{"compound": "AlB₅P₆", "space_group": "#38", "system": "at 6 GPa", "method": "LDA", "electronic DOS in a window of about ±0.4 eV centered on the Fermi energy [states/eV per atom]": 0.128}
{"compound": "Mo₆W", "space_group": "#69", "system": "ε_biax = -2% in the (010) plane", "method": "GGA-PBEsol", "atomic volume [Å3/atom]": 15.1}